PET-OMat-S (machine-learned potential) gives ordered In0.5Al0.5N (R-3m) (with the lattice vectors of ScAlN2) an elastic stiffness constant C44 of 141.0 GPa, a VRH Poisson's ratio of 0.262, a vL (polycrystal) of 8.204 km s⁻¹, a speed of sound (shear waves, polycrystal) of 4.659 km s⁻¹ and a ΘD (elastic) of 716.0 K. PBEsol predicts that HfMoN2 (P3m1) (-0.8% equibiaxial strain in (0001)) has a lattice strain Δd/d0 of the (0001) planes of 0.431 %. GFN1-xTB (tight binding) predicts that NbW3Se8 (Pmm2) (uniaxially strained by +1.2% along [100]) has a computed energy gap of 0.00 eV. rev-vdW-DF2 gives InB4As5 (R3m) a ΔEf of 0.09 eV/atom. WC predicts that hexagonal NiSe (P63/mmc) (under 3 GPa pressure) has a mean density of states in a window of roughly ±0.2 eV centred on EF of 0.647 states/eV per atom and a mean magnitude of the group velocity on the Fermi surface of 4.246 10⁵ m/s. PET-OMAD-S (machine-learned potential) predicts that ordered Hf0.25Ti0.75Ge0.5Si1.5 (P2) (under 12 GPa pressure) has a cell volume per atom of 13.6 Å^3/atom. PBEsol gives GeSi2O6 (C222) (uniaxially strained by +1% along [100]) a cell volume per atom of 14.7 Å^3/atom. r²SCAN predicts that PHF2 (P212121) (under 1.5 GPa pressure) has a computed smallest valence-to-conduction band gap at the same k-point of 3.111 eV. WC+SOC gives antifluorite Mg2Pb (uniaxially strained by -3% along [001]) a mean density of states in a window of roughly ±0.2 eV centred on EF of 0.142 states/eV per atom. PBE gives Ru2PtNiGe4 (Pm) a ΔEf of -0.33 eV/atom. PBEsol gives RbAlH4 (I-4m2) a cell volume per atom of 16.4 Å^3/atom. rSCAN predicts that ordered Ga0.75Al0.25P (P3m1) (uniaxial [0001] strain of +2%, laterally clamped) has a computed energy gap of 1.68 eV.